Within DFT-r2SCAN, Mo2MnB2 (P4/mbm) is found to have a total magnetic moment per atom of 0.0 μB per atom.

NaRuO4 (I41/a) was studied in DFT-r2SCAN, where its shear modulus G equals 18 GPa and its elastic modulus equals 45 GPa.

TbAu2Si2 (I4/mmm) was studied in DFT-r2SCAN, where its calculated density equals 11.01 g/cm³, its energy above the convex hull of competing phases equals 1 meV atom⁻¹ and its density of states at the Fermi level equals 0.23 per eV per atom.

A (111) slab of ordered Mg1.5Zn0.5Au (Cmmm) was studied in DFT-r2SCAN, where its workfunction equals 3.9 eV.

Ta5W2 (R-3m) was studied in DFT-r2SCAN, where its compression modulus equals 230 GPa.

Within PBEsol+DMFT at 600 K, Sr2LaFe2O7 (Cmme) is found to have a relative change in resistivity for a tenfold reduction in the assumed scattering rate of 4 %, a paramagnetic-state electron thermal conductivity at 600 K from dynamical mean-field theory of 1.3 W m⁻¹ K⁻¹ and a paramagnetic-state power factor at 600 K from dynamical mean-field theory of 0.0 μW/(cm K²).

Within anisotropic Eliashberg theory in r2SCAN, HoScOs (Pnma) is found to have a r2SCAN superconducting critical temperature from the anisotropic Eliashberg equations of 0.0 K.

Na2ZnSiO4 (Pc) was studied in r2SCAN+rVV10, where its shear modulus G equals 33 GPa and its elastic modulus equals 89 GPa.

Within r2SCAN, with independent particles, WMo2NiB3 (Cmcm) (gap: HSE06) is found to have a thickness giving an optical density (OD) of 3 at a wavelength of 193 nm of 43 nm, a refractive index n of the film at 193 nm of 2.08 and a 193 nm k value of the film of 2.42.

Sr2SCl2 (P-3m1) was studied in r2SCAN+rVV10, where its κL along the highest-κ direction at 300 K (r2SCAN, BTE) equals 1.46 W m⁻¹ K⁻¹.

sulvanite-type Cu3NbTe4 was studied in DD-RSH-CAM with spin-orbit coupling, where its calculated band-gap energy equals 1.6 eV.

La3Sc2Ga3O12 (Ia-3d) was studied in DFT-HSE06, where its calculated band-gap energy equals 5.0 eV.

A (10-10) slab of Co3Ni (P63/mmc) was studied in DFT-r2SCAN, where its workfunction equals 4.8 eV.

Within DFT-r2SCAN, a (10-10) slab of Nb5Ge3C (P63/mcm) is found to have a surface energy of 2.1 J m⁻².

LaGaSe2 (Pm) was studied in r2SCAN+rVV10, where its shear modulus G equals 40 GPa and its elastic modulus equals 100 GPa.

InOF (Fddd) was studied in DFT-r2SCAN, where its total magnetic moment per atom equals 0.0 μB per atom.

Within DFT-PBEsol, CaTaN2 (R-3m) is found to have an electrical resistivity of a square nanowire 8 nm wide at 300 K of 43.5 μΩ-cm.

Within DFT-HSE06, Zn2HfO4 (C2/m) is found to have a high-frequency dielectric constant of 3.59, a frequency of the lowest Γ-point optical mode of 83 cm⁻¹ and a maximum phonon frequency ω_max at Γ (with NAC) of 740 cm⁻¹.

Within DFT-r2SCAN, Y6IrO12 (R-3) (remark: without scattering by spins) is found to have a lattice contribution to the thermal conductivity along a at 300 K (Boltzmann transport, r2SCAN functional) of 5.03 W m⁻¹ K⁻¹, a lattice contribution to the thermal conductivity along b at 300 K (Boltzmann transport, r2SCAN meta-GGA) of 5.03 W m⁻¹ K⁻¹, a c-axis phonon thermal conductivity κph at T = 300 K (Boltzmann transport equation, r²SCAN meta-GGA) of 6.36 W m⁻¹ K⁻¹, a r2SCAN-BTE orientationally averaged lattice thermal conductivity at 300 K in the isotopically pure limit of 5.47 W m⁻¹ K⁻¹ and a κL along the highest-κ direction at 300 K (r2SCAN, BTE) of 6.36 W m⁻¹ K⁻¹.

Within BSE on r2SCAN, BaSi6N8 (Imm2) is found to have a N K-edge linear dichroism of 0.89 Mb and a redshift of the first nitrogen K-edge peak from the conduction band onset by the Bethe-Salpeter equation of -2.4 eV.

LiCoMnO4 (Imma) was studied in DFT-r2SCAN, where its compression modulus equals 161 GPa.

Ca2Cu3 (Cmce) was studied in DFT-r2SCAN, where its atomic volume equals 20 Å³/atom.

Within DFT-r2SCAN, ordered Ga0.25Al0.75N (Cm) is found to have a shear modulus G of 127 GPa and an elastic modulus of 317 GPa.

Te4O9 (R-3) was studied in DFT-HSE06, where its calculated smallest valence-to-conduction band separation at the same k-point equals 3.76 eV and its calculated fundamental gap including spin–orbit effects equals 3.56 eV.